Simulation summary

double perovskite lanthanum nickel manganite [P2$_1$/c, no. 14] by r²SCAN+U => elastic stiffness constant C$_{11}$ 301 GPa, elastic stiffness constant C$_{12}$ 129 GPa, elastic stiffness constant C$_{13}$ 130 GPa, elastic stiffness constant C$_{22}$ 255 GPa, elastic stiffness constant C$_{23}$ 82.8 GPa, elastic stiffness constant C$_{33}$ 282 GPa
LuGd$_7$O$_{12}$ [I2$_1$2$_1$2$_1$, no. 24] by r²SCAN shifted to the HSE06 gap => refractive index n (λ → ∞) 1.95, electronic part of the relative permittivity (ε$_{el}$) 3.82, real part of the complex refractive index at 589 nm 1.99, Δn (long-wavelength limit) 0.001, birefringence (λ = 589 nm) 0.001, Abbe number (ν$_d$) 41
NiTiTeO6 [P-31c] by r²SCAN+U => pressure coefficient of the band gap dE_g/dP -1.9 meV/GPa, theoretical derivative of the band gap with respect to ln V 0.27 eV, theoretical derivative of the smallest direct gap with respect to ln V -0.23 eV, volume scaling exponent of the magnetic moment 0.00, bulk modulus 142 GPa
C10H11NO4 [P-1] by r²SCAN+rVV10 => ΔH$_f$ -0.37 eV/atom
SrMnGe [P4/nmm] by r2SCAN => abs(C$_Q$) for Mn 10.0 MHz, highest ν$_{NQR}$(Mn) 3.00 MHz, germanium electric field gradient (V$_{zz}$) 2.79 ×10²¹ V/m², electric field gradient asymmetry η at the germanium nucleus 0.00, abs(C$_Q$) for Ge 13.2 MHz, highest ν$_{NQR}$(Ge) 2.20 MHz
OsGaSrO$_6$ [P312, no. 149] by r²SCAN shifted to the HSE06 gap => refractive index n (λ → ∞) 2.46, electronic part of the relative permittivity (ε$_{el}$) 6.06, real part of the complex refractive index at 589 nm 2.14, Δn (long-wavelength limit) 0.305, birefringence (λ = 589 nm) 0.481, lowest photon energy with direct absorption coefficient α$_{dir}$ ≥ 1 μm⁻¹ 1.49 eV
PtPd$_8$Te$_2$ [C2/m, no. 12] by r2SCAN => ΔH$_f$ -0.19 eV/atom
ThCrBaN$_4$ [P2$_1$/m, no. 11] by r²SCAN shifted to the HSE06 gap => lowest photon energy with direct absorption coefficient α$_{dir}$ ≥ 1 μm⁻¹ 2.93 eV, theoretical energy difference ΔE (absorption onset minus band gap) 0.24 eV, lowest photon energy with direct absorption coefficient α$_{dir}$ ≥ 10 μm⁻¹ 3.24 eV, absorption coefficient at 589 nm from direct transitions 0.00 per μm, photovoltaic efficiency limit of a 0.5 μm film from direct optical transitions 4.9 %
Pd$_6$TiCa [P4/mmm, no. 123] by r2SCAN => imaginary dielectric function ε$_2$ (interband only) at 0.5 eV 29, imaginary dielectric function ε$_2$ (interband only) at 0.75 eV 16, imaginary dielectric function ε$_2$ (interband only) at 1 eV 16, imaginary dielectric function ε$_2$ (interband only) at 1.25 eV 21, imaginary dielectric function ε$_2$ (interband only) at 1.5 eV 38, imaginary dielectric function ε$_2$ (interband only) at 2 eV 29
Bi$_2$ZnTi$_9$ [P4/mmm, no. 123] by r2SCAN => average QTAIM atomic volume of Ti 14.9 Å^3, average QTAIM atomic volume of Zn 21.8 Å^3, average QTAIM atomic volume of Bi 29.9 Å^3
AlVTa$_6$ [Pm-3, no. 200] by r2SCAN => magnetic moment at the V site 1.14 Bohr magnetons
C8H8F6N2O4S2 [Cc] by r²SCAN+rVV10 => n(C 2p) per atom summed over filled states 2.5, mean energy of the filled carbon 2p states measured from the valence band edge -5.31 eV, n(H 1s) per atom summed over filled states 0.6, mean energy of the filled hydrogen 1s states measured from the valence band edge -5.63 eV, n(O 2p) per atom summed over filled states 4.8, mean energy of the filled oxygen 2p states measured from the valence band edge -3.16 eV